Calculated properties

We ran SCAN on neutral Va_Ti in Ti2Pt9Ge (P4/mmm) (24-atom cell, from the pure elements) (remark: doubtful: it includes the strain energy of another functional's geometry) and found that its E_f is 3.81 eV.
We ran DFT (r2SCAN) on Ba3Ni2O6 (I4/mmm) and found that its lattice constant a is 3.900 Å, its c is 21.59 Å, its density is 6.324 g/cm3, its ⟨d_NN⟩ is 2.159 Å and its closest atom–atom distance is 1.908 Å.
We ran MACE-MPA-0 (machine-learned potential) on Zn_Cu in YbCuSb (P6_3/mmc) (1 in 8) and found that its ΔE_sub is 0.16 eV.
When neutral Cs_K in Cs3KS2 (P-4m2) (24-atom cell) is calculated with GW (G₀W₀@HSE06), the calculated largest spacing between adjacent energy levels near the Fermi level is 3.494 eV and the calculated HOMO-LUMO gap is 3.494 eV.
We ran MACE-MPA-0 (machine-learned potential) on delafossite SmCuO2 (11-20) (3.6 Å film) and found that its specific surface energy is 0.71 J m-2.
When Co2Pd (10-10) (P-62m) (11.7 Å film) is calculated with DFT (PBEsol), the electronic density of states near the Fermi level (within about 0.2 eV) is 1.113 states/eV per atom, the spin polarisation in the vicinity of the Fermi level is -70.54 % and the maximum local spin moment is 1.986 μ_B.
We ran DFT (r2SCAN) on the (100) surface of HfCuGe2 (P4/nmm) (7.5 Å film) and found that its specific surface energy is 1.77 J m-2.
We ran DFT (r2SCAN) on Y3RhPd2InSn2 (Amm2) and found that its average volume per atom is 21.4 Å³/atom.
We ran DFT (r2SCAN) on AuGa (110) (Pnma) (7.8 Å film) and found that its calculated bandgap energy is 0.00 eV. As measured, bulk AuGa (B31, Pnma) has a band gap of 0 eV (a metal, no gap).
We ran hybrid DFT (HSE06) on V4Mo5 (110) (C2/m) (7.4 Å film) and found that its electronic density of states near the Fermi level (within about 0.2 eV) is 0.681 states/eV per atom.
When Ni2Sn3 (0001) (P6_3/mmc) (12.4 Å film) is calculated with PET-OMat-S (machine-learned potential), the specific surface energy is 0.74 J m-2.
When the (001) surface of Zr2Si (I4/mmm) (7.6 Å film) is calculated with hybrid DFT (HSE06) (remark: doubtful: it includes the strain energy of another functional's geometry), the specific surface energy is 1.92 J m-2.
We ran DFT (r2SCAN) on neutral Va_Te (next to 3 Pb) in a sheet of PbZnTe2 (36-atom cell) (remark: doubtful) and found that its VBM depth below vacuum is 5.18 eV.
When HgZn2S2Se (11-20) (P3m1) (7.9 Å film) is calculated with HISS+SOC, the calculated bandgap energy is 2.83 eV.
When Se substituting for O in cubic BaFeO3 (Pm-3m) (16.7% Se) is calculated with hybrid DFT (HSE06), the cell spin magnetic moment is 8 μ_B and the maximum local spin moment is 3.731 μ_B.
When SnGe (P6_3/mmc) is calculated with AM05, the electronic density of states near the Fermi level (within about 0.4 eV) is 0.054 states/eV per atom.
When Ta4SnC2As (P-6m2) is calculated with DFT (r2SCAN), the average volume per atom is 15.0 Å³/atom.
We ran DFT (PBEsol) on a (101)-oriented film of Ta5Nb2 (about 10 Å thick ({710} on the underlying cubic axes), with V for the outermost Ta) and found that its electronic density of states near the Fermi level (within about 0.2 eV) is 1.157 states/eV per atom.
When KNbO3 (11-20) (R-3) (10.9 Å film) is calculated with hybrid DFT (HSE06), the calculated minimum direct band gap is 5.562 eV.
When neutral Va_Sb (site 3 of 5) in Ga4Al6P5Sb5 (P1) (40-atom cell) is calculated with DFT (LDA) (remark: doubtful), the cell spin magnetic moment is 0.085 μ_B and the maximum local spin moment is 0.031 μ_B.
When TaVCo10Cu4 (Cmmm) is calculated with DFT (PBEsol) (remark: doubtful), the magnetic moment is 0.58 μ_B/atom.
We ran DFT (PBEsol) on Nb2VRh (P4_2/mmc) and found that its electronic density of states near the Fermi level (within about 0.4 eV) is 1.018 states/eV per atom.
We ran hybrid DFT (HSE06) on ScAg3As2O8 (C2/m) and found that its E_form is -1.43 eV/atom.
We ran DFT (PBEsol) on Cd_Al (site 2 of 2) in Sc3Ga3Al2N8 (Cmm2) (1 in 4) (remark: doubtful) and found that its cell spin magnetic moment is 0.057 μ_B and its maximum local spin moment is 0.014 μ_B.